First-principles data

r²SCAN gives LaRhSi [P213] (remark: without LO-TO splitting) a highest zone-center phonon of 384 cm-1.